{"compound": "Al2SnTe", "space_group": "I-42d", "method": "r2SCAN+rVV10", "r2SCAN Boltzmann-transport lattice thermal conductivity κ_l along the best-conducting direction at room temperature [W m⁻¹ K⁻¹]": 19.24, "increase in lattice thermal conductivity on isotopic purification at room temperature (dispersion-corrected r2SCAN) [%]": 6.05}
{"compound": "ordered Mg0.5Cd0.5Se", "space_group": "P-4m2", "method": "r2SCAN", "r2SCAN Boltzmann-transport lattice thermal conductivity κ_l along the best-conducting direction at room temperature [W m⁻¹ K⁻¹]": 8.09, "r2SCAN isotope effect P = (κ_pure − κ_nat)/κ_nat on the lattice thermal conductivity at room temperature [%]": 3.6}
{"compound": "ordered PtSe0.25S0.75", "space_group": "P-4m2", "method": "r2SCAN+rVV10", "r2SCAN Boltzmann-transport lattice thermal conductivity κ_l along the best-conducting direction at room temperature [W m⁻¹ K⁻¹]": 49.31, "increase in lattice thermal conductivity on isotopic purification at room temperature (dispersion-corrected r2SCAN) [%]": 2.3}
{"compound": "Cu2ZnSiSe3S", "space_group": "Cm", "method": "r2SCAN", "r2SCAN Boltzmann-transport lattice thermal conductivity κ_l along the best-conducting direction at room temperature [W m⁻¹ K⁻¹]": 5.41}
{"compound": "KZnAs", "space_group": "P63/mmc", "method": "r2SCAN+rVV10", "r2SCAN Boltzmann-transport lattice thermal conductivity κ_l along the best-conducting direction at room temperature [W m⁻¹ K⁻¹]": 5.77}
{"compound": "ZnAlAsS", "space_group": "R3m", "method": "r2SCAN+rVV10", "r2SCAN Boltzmann-transport lattice thermal conductivity κ_l along the best-conducting direction at room temperature [W m⁻¹ K⁻¹]": 19.67}
{"compound": "BaNb2O3(PO4)2", "space_group": "R-3c", "method": "r2SCAN", "r2SCAN Boltzmann-transport lattice thermal conductivity κ_l along the best-conducting direction at room temperature [W m⁻¹ K⁻¹]": 1.70}
{"compound": "SrMg3SnN4", "space_group": "Cm", "method": "r2SCAN", "r2SCAN Boltzmann-transport lattice thermal conductivity κ_l along the best-conducting direction at room temperature [W m⁻¹ K⁻¹]": 8.98}
{"compound": "ordered Mg0.5Cd0.5Te", "space_group": "P-4m2", "method": "r2SCAN", "r2SCAN Boltzmann-transport lattice thermal conductivity κ_l along the best-conducting direction at room temperature [W m⁻¹ K⁻¹]": 6.25}
{"compound": "Sr2Ca2Sb2O", "space_group": "I4/mmm", "method": "r2SCAN+rVV10", "r2SCAN Boltzmann-transport lattice thermal conductivity κ_l along the best-conducting direction at room temperature [W m⁻¹ K⁻¹]": 5.77}
{"compound": "As2TeSe2", "space_group": "C2/m", "method": "r2SCAN+rVV10", "r2SCAN Boltzmann-transport lattice thermal conductivity κ_l along the best-conducting direction at room temperature [W m⁻¹ K⁻¹]": 2.73}
{"compound": "ordered In1.75Ga0.25O3", "space_group": "C2/c", "method": "r2SCAN", "r2SCAN Boltzmann-transport lattice thermal conductivity κ_l along the best-conducting direction at room temperature [W m⁻¹ K⁻¹]": 9.65, "r2SCAN isotope effect P = (κ_pure − κ_nat)/κ_nat on the lattice thermal conductivity at room temperature [%]": 0.09}
{"compound": "Cu3PS4", "space_group": "Pmn21", "method": "r2SCAN", "r2SCAN Boltzmann-transport lattice thermal conductivity κ_l along the best-conducting direction at room temperature [W m⁻¹ K⁻¹]": 5.73}
{"compound": "InSiO3", "space_group": "P-31m", "method": "r2SCAN", "r2SCAN Boltzmann-transport lattice thermal conductivity κ_l along the best-conducting direction at room temperature [W m⁻¹ K⁻¹]": 23.09}
{"compound": "Ba2SrTeO6", "space_group": "R-3", "method": "r2SCAN", "r2SCAN Boltzmann-transport lattice thermal conductivity κ_l along the best-conducting direction at room temperature [W m⁻¹ K⁻¹]": 0.89}
{"compound": "Cu2ZnSiTeS3", "space_group": "Cm", "method": "r2SCAN", "r2SCAN Boltzmann-transport lattice thermal conductivity κ_l along the best-conducting direction at room temperature [W m⁻¹ K⁻¹]": 6.56}
{"compound": "ScHfSbO6", "space_group": "P312", "system": "temperature: 300, grain: 20", "method": "r2SCAN", "r2SCAN Boltzmann-transport lattice thermal conductivity κ_l along the best-conducting direction at room temperature [W m⁻¹ K⁻¹]": 7.45, "lattice contribution to the thermal conductivity at room temperature (directional average, single isotope per element, r2SCAN + BTE) [W m⁻¹ K⁻¹]": 7.19, "Γ_4ph/Γ_total of heat-carrying phonons at room temperature (r2SCAN, BTE) [%]": 3.5, "Λ at κ_cum/κ_L = 0.5 (r2SCAN phonon BTE, 300 K) [nm]": 37.0, "lattice contribution to the thermal conductivity along a at room temperature (Boltzmann transport, r2SCAN functional) [W m⁻¹ K⁻¹]": 7.45, "lattice thermal conductivity along the b axis at room temperature (BTE, r2SCAN) [W m⁻¹ K⁻¹]": 7.45}
{"compound": "chalcopyrite MgSnAs2", "space_group": "I-42d", "method": "r2SCAN+rVV10", "r2SCAN Boltzmann-transport lattice thermal conductivity κ_l along the best-conducting direction at room temperature [W m⁻¹ K⁻¹]": 13.44}
{"compound": "Cu2InBS4", "space_group": "I-4", "method": "r2SCAN", "r2SCAN Boltzmann-transport lattice thermal conductivity κ_l along the best-conducting direction at room temperature [W m⁻¹ K⁻¹]": 4.37}
{"compound": "perovskite SmScO3", "method": "r2SCAN", "r2SCAN Boltzmann-transport lattice thermal conductivity κ_l along the best-conducting direction at room temperature [W m⁻¹ K⁻¹]": 5.00}
{"compound": "GaAlAsP", "space_group": "R3m", "method": "r2SCAN+rVV10", "r2SCAN Boltzmann-transport lattice thermal conductivity κ_l along the best-conducting direction at room temperature [W m⁻¹ K⁻¹]": 52.72}
{"compound": "BeTe", "space_group": "F-43m", "system": "temperature: 300", "method": "r2SCAN", "r2SCAN Boltzmann-transport lattice thermal conductivity κ_l along the best-conducting direction at room temperature [W m⁻¹ K⁻¹]": 77.62, "lattice contribution to the thermal conductivity at room temperature (directional average, single isotope per element, r2SCAN + BTE) [W m⁻¹ K⁻¹]": 153.70, "four-phonon contribution to the total scattering rate of heat-carrying phonons at room temperature (r2SCAN) [%]": 10, "Λ at κ_cum/κ_L = 0.5 (r2SCAN phonon BTE, 300 K) [nm]": 162.7, "lattice contribution to the thermal conductivity along a at room temperature (Boltzmann transport, r2SCAN functional) [W m⁻¹ K⁻¹]": 77.62, "lattice thermal conductivity along the b axis at room temperature (BTE, r2SCAN) [W m⁻¹ K⁻¹]": 77.62}
{"compound": "AgMg2GaSe4", "space_group": "Pmn21", "system": "temperature: 300", "method": "r2SCAN", "r2SCAN Boltzmann-transport lattice thermal conductivity κ_l along the best-conducting direction at room temperature [W m⁻¹ K⁻¹]": 2.13, "lattice contribution to the thermal conductivity at room temperature (directional average, single isotope per element, r2SCAN + BTE) [W m⁻¹ K⁻¹]": 2.01, "Γ_4ph/Γ_total of heat-carrying phonons at room temperature (r2SCAN, BTE) [%]": 20.9, "Λ at κ_cum/κ_L = 0.5 (r2SCAN phonon BTE, 300 K) [nm]": 93.5, "lattice contribution to the thermal conductivity along a at room temperature (Boltzmann transport, r2SCAN functional) [W m⁻¹ K⁻¹]": 2.01, "lattice thermal conductivity along the b axis at room temperature (BTE, r2SCAN) [W m⁻¹ K⁻¹]": 1.81}
{"compound": "ordered Mg0.5Zn0.5O", "space_group": "P3m1", "method": "r2SCAN", "r2SCAN Boltzmann-transport lattice thermal conductivity κ_l along the best-conducting direction at room temperature [W m⁻¹ K⁻¹]": 51.36}
{"compound": "In2AlP3", "space_group": "Imm2", "system": "temperature: 300", "method": "r2SCAN", "r2SCAN Boltzmann-transport lattice thermal conductivity κ_l along the best-conducting direction at room temperature [W m⁻¹ K⁻¹]": 39.91, "lattice contribution to the thermal conductivity at room temperature (directional average, single isotope per element, r2SCAN + BTE) [W m⁻¹ K⁻¹]": 33.49, "Γ_4ph/Γ_total of heat-carrying phonons at room temperature (r2SCAN, BTE) [%]": 10.9, "Λ at κ_cum/κ_L = 0.5 (r2SCAN phonon BTE, 300 K) [nm]": 528.9, "lattice contribution to the thermal conductivity along a at room temperature (Boltzmann transport, r2SCAN functional) [W m⁻¹ K⁻¹]": 30.41, "lattice thermal conductivity along the b axis at room temperature (BTE, r2SCAN) [W m⁻¹ K⁻¹]": 39.91}
{"compound": "ZrMoN2", "space_group": "P63/mmc", "system": "temperature: 300", "method": "r2SCAN", "remark": "without scattering by electrons; metallic, and in good metals electrons carry most of the heat; the lattice part leaves out scattering by electrons, so may be too high", "r2SCAN Boltzmann-transport lattice thermal conductivity κ_l along the best-conducting direction at room temperature [W m⁻¹ K⁻¹]": 30.12, "lattice contribution to the thermal conductivity at room temperature (directional average, single isotope per element, r2SCAN + BTE) [W m⁻¹ K⁻¹]": 29.07, "lattice contribution to the thermal conductivity along a at room temperature (Boltzmann transport, r2SCAN functional) [W m⁻¹ K⁻¹]": 30.12, "lattice thermal conductivity along the b axis at room temperature (BTE, r2SCAN) [W m⁻¹ K⁻¹]": 30.12, "phonon thermal conductivity along the c axis at room temperature from r2SCAN Boltzmann transport calculations [W m⁻¹ K⁻¹]": 11.39}
{"compound": "Sr5Sn2As6", "space_group": "Pbam", "method": "r2SCAN+rVV10", "r2SCAN Boltzmann-transport lattice thermal conductivity κ_l along the best-conducting direction at room temperature [W m⁻¹ K⁻¹]": 2.90}
{"compound": "Mg4TeSe2S", "space_group": "P-4m2", "method": "r2SCAN", "r2SCAN Boltzmann-transport lattice thermal conductivity κ_l along the best-conducting direction at room temperature [W m⁻¹ K⁻¹]": 12.36, "r2SCAN isotope effect P = (κ_pure − κ_nat)/κ_nat on the lattice thermal conductivity at room temperature [%]": 5.9}
{"compound": "WO3", "space_group": "P21/c", "method": "r2SCAN", "r2SCAN Boltzmann-transport lattice thermal conductivity κ_l along the best-conducting direction at room temperature [W m⁻¹ K⁻¹]": 11.19}
{"compound": "AgCd2GaSe4", "space_group": "Cm", "method": "r2SCAN+rVV10", "r2SCAN Boltzmann-transport lattice thermal conductivity κ_l along the best-conducting direction at room temperature [W m⁻¹ K⁻¹]": 1.03}
{"compound": "AlSiP", "space_group": "P3m1", "system": "temperature: 300", "method": "r2SCAN", "r2SCAN Boltzmann-transport lattice thermal conductivity κ_l along the best-conducting direction at room temperature [W m⁻¹ K⁻¹]": 96.45, "lattice contribution to the thermal conductivity at room temperature (directional average, single isotope per element, r2SCAN + BTE) [W m⁻¹ K⁻¹]": 93.44, "Γ_4ph/Γ_total of heat-carrying phonons at room temperature (r2SCAN, BTE) [%]": 7.5, "Λ at κ_cum/κ_L = 0.5 (r2SCAN phonon BTE, 300 K) [nm]": 240.7, "lattice contribution to the thermal conductivity along a at room temperature (Boltzmann transport, r2SCAN functional) [W m⁻¹ K⁻¹]": 96.45, "lattice thermal conductivity along the b axis at room temperature (BTE, r2SCAN) [W m⁻¹ K⁻¹]": 96.45}
{"compound": "Y2HfS5", "space_group": "Pnma", "method": "r2SCAN+rVV10", "r2SCAN Boltzmann-transport lattice thermal conductivity κ_l along the best-conducting direction at room temperature [W m⁻¹ K⁻¹]": 4.27, "increase in lattice thermal conductivity on isotopic purification at room temperature (dispersion-corrected r2SCAN) [%]": 0.91}